compound & symmetry & case & functional & formation enthalpy [eV] \\
\hline
Sc$_{2}$Rh$_{5}$SiB$_{2}$ & P4/mbm, #127 & neutral $\mathrm{v_{B}}$ defect, B-rich & r2SCAN meta-GGA & 0.9 \\
Sc$_{3}$NiSi$_{3}$ & C2/m, #12 & neutral $\mathrm{v_{Si}}$ defect, 4i, frac. coords. 0.38 0 0.92, μ_Si at the Si-rich limit & r2SCAN meta-GGA & 2.6 \\
Pd$_{3}$Bi$_{2}$S$_{2}$ & C2/m, #12 & neutral $\mathrm{v_{Bi}}$ defect, 4i, frac. coords. 0.28 0 0.78, μ_Bi at the Bi-rich limit & r2SCAN meta-GGA & 0.4 \\
Ag$_{3}$PSe$_{4}$ & Pmn2$_{1}$, #31 & neutral $\mathrm{v_{Ag}}$ defect, Wyck. 4b, frac. coords. 0.2 0.28 0.38, Ag-rich environment & r2SCAN meta-GGA & 0.5 \\
Sc$_{7}$Ga$_{2}$Te$_{2}$ & Imm2, #44 & neutral $\mathrm{v_{Ga}}$ defect, Ga-rich & r2SCAN meta-GGA & 2.6 \\
CaZnSi3O8 & P-1 & neutral Si vacancy, site 2i at 0.37 0.72 0.22, Si-rich & r2SCAN meta-GGA & 12.5 \\
In(TeO$_{3}$)Cl & P2$_{1}$/c, #14 & neutral $\mathrm{v_{Cl}}$ defect, Cl-rich & r2SCAN+rVV10 & 3.9 \\
V$_{4}$P$_{3}$ & Cmcm, #63 & neutral $\mathrm{Va_{V}}$ defect, 8f (0, 0.34, 0.53), under vanadium-rich growth conditions & r2SCAN meta-GGA & 2.0 \\